Computed values

| compound | space group | system | theory | result | measured |
|---|---|---|---|---|---|
| Sc2Ni2Zn | P4/m, tetragonal | spin-orbit: if heavy | r²SCAN with the coupling to phonons | γ (r2SCAN, with SOC correction if any) 11.79 mJ/(mol K²) | - |
| TaGe2 | P6222 | - | Eliashberg theory (on r²SCAN's linear response, with PBEsol's spin-orbit correction) | γ (r2SCAN, with SOC correction if any) 4.47 mJ/(mol K²); T_c (anisotropic Eliashberg, r2SCAN, any SOC correction included) 2.6 K; electron-phonon mass enhancement parameter λ 0.58; superconducting critical temperature T_c from the isotropic Eliashberg equations 2.5 K; relative width of the superconducting gap distribution on the Fermi surface in r2SCAN, with any spin-orbit coupling correction 26 %; clean-limit London penetration depth (r2SCAN, with any spin-orbit correction) 65 nm | superconducting temperature = 1.93 K (C40, bulk specimen) |
| CdSc8S4 | I4/m, tetragonal | - | r²SCAN with the coupling to phonons | γ (r2SCAN, with SOC correction if any) 32.66 mJ/(mol K²) | - |
| Sc4ZnAl3 | R-3m | - | r²SCAN with the coupling to phonons | γ (r2SCAN, with SOC correction if any) 9.58 mJ/(mol K²) | - |
| PdAu2 | C2/m, monoclinic | - | Eliashberg theory (on r²SCAN's linear response, with PBEsol's spin-orbit correction) | γ (r2SCAN, with SOC correction if any) 2.52 mJ/(mol K²); T_c (anisotropic Eliashberg, r2SCAN, any SOC correction included) 0.0 K; electron-phonon mass enhancement parameter λ 0.11; superconducting critical temperature T_c from the isotropic Eliashberg equations 0.0 K; r2SCAN λ⟨ω²⟩ with spin-orbit correction where applied 17 meV²; ω_log (r2SCAN, with any SOC correction) 9.9 meV | - |
| Pd2Te | Pnma, orthorhombic | - | Eliashberg theory (on r²SCAN's linear response, with PBEsol's spin-orbit correction) | γ (r2SCAN, with SOC correction if any) 5.18 mJ/(mol K²); T_c (anisotropic Eliashberg, r2SCAN, any SOC correction included) 0.8 K; electron-phonon mass enhancement parameter λ 0.54; superconducting critical temperature T_c from the isotropic Eliashberg equations 0.7 K; clean-limit London penetration depth (r2SCAN, with any spin-orbit correction) 67 nm; ξ_clean (r²SCAN, incl. spin-orbit coupling correction, if any) 536 nm | - |
| ScRu4Sn3 | I4/mmm, tetragonal | - | Eliashberg theory (on r²SCAN's linear response, with PBEsol's spin-orbit correction) | γ (r2SCAN, with SOC correction if any) 3.76 mJ/(mol K²); T_c (anisotropic Eliashberg, r2SCAN, any SOC correction included) 0.0 K; electron-phonon mass enhancement parameter λ 0.07; superconducting critical temperature T_c from the isotropic Eliashberg equations 0.0 K; r2SCAN λ⟨ω²⟩ with spin-orbit correction where applied 35 meV²; ω_log (r2SCAN, with any SOC correction) 19.1 meV | - |
| Hf6CO2 | P-31m, trigonal | - | Eliashberg theory (on r²SCAN's linear response, with PBEsol's spin-orbit correction) | γ (r2SCAN, with SOC correction if any) 28.88 mJ/(mol K²); T_c (anisotropic Eliashberg, r2SCAN, any SOC correction included) 7.2 K; electron-phonon mass enhancement parameter λ 0.80; superconducting critical temperature T_c (isotropic Migdal–Eliashberg, r2SCAN, with any spin–orbit coupling correction) 6.7 K; relative width of the superconducting gap distribution on the Fermi surface in r2SCAN, with any spin-orbit coupling correction 31 %; clean-limit London penetration depth (r2SCAN, with any spin-orbit correction) 100 nm | - |